Calculated properties

amorphous In-Ga oxide (In:Ga = 1:5), Ga atom (bonded to 4 O; 3.61 Å from the defect) at an O vacancy holding one H (charge +1; as H on metal; the missing O was bonded to 1 In and 2 Ga; nearest metals Ga at 2.0 Å, In at 2.1 Å, Ga at 3.0 Å, Ga at 3.1 Å and Ga at 3.6 Å) by HSE06 on r²SCAN geometries (remark: such values missed their lab check; a learned potential made the glass) -> nuclear quadrupole coupling constant C_Q of ⁷¹Ga 23.3 MHz
a-GaZnO (Ga:Zn = 5:1), Ga atom (bonded to 5 O; 3.66 Å from the defect) at an O vacancy holding one H (charge -1; as H on metal; the missing O was bonded to 3 Ga; nearest metals Ga at 1.5 Å, Ga at 1.5 Å, Ga at 1.8 Å, Ga at 3.3 Å and Ga at 3.5 Å) by LAK on r²SCAN geometries (remark: such values missed their lab check; a learned potential made the glass; metals trap two of the electrons; the sign means little, as η is near 1) -> nuclear quadrupole coupling constant C_Q of ⁷¹Ga 7.6 MHz
a-InGaZnO (In:Ga:Zn = 1:4:1), Ga atom (bonded to 4 O at 1.80 to 1.85 Å), defect-free, melt-quenched sample 3 by r²SCAN with semicore states (remark: such values missed their lab check; a learned potential made the glass) -> nuclear quadrupole coupling constant C_Q of ⁷¹Ga -10.9 MHz